Simulation summary

Formula, Case, Functional, ZPE correction to the activation energy from the adsorbed state [eV], Zero-point correction to the barrier measured from the separated reactants [eV], Zero-point energy correction to the adsorption energy prior to reaction [eV], ZPE correction to the reaction energy (separated reactants → product) [eV]
"H-Si(100) surface (2×1, 1 H on each dimer atom)", "etch step (*Si)2(*SiH)SiH + HCl(g) → (*Si)2SiHCl + *SiH2 (HCl breaking the Si-Si dimer bond; biaxially strained by +2%), 1.23 nm² cell", r2SCAN+rVV10, -0.04, -0.02, 0.01, 0.07